Calculated properties

We ran B2GP-PLYP-D3(BJ)//ωB97X-D3(BJ) on gaseous VCl3(NEt2)⁺ (singlet, cation of: trichloro(diethylamido)vanadium) (remark: the ion is at best metastable) and found that its S–T gap E_triplet − E_singlet (without ZPVE) is 1.52 eV.